Computed values

Calculations on the (11-20) surface of HfTa2NbN4 (P3m1) (7.5 Å film) with HSE06 hybrid DFT (remark: doubtful: it includes the strain energy of another functional's geometry) yield a surface energy of 2.73 J/m².
Calculations on the (0001) surface of Rh3Al4 (R-3m) (13.4 Å film) with SCAN+rVV10 (remark: doubtful: it includes the strain energy of another functional's geometry) yield a surface energy of 1.84 J/m².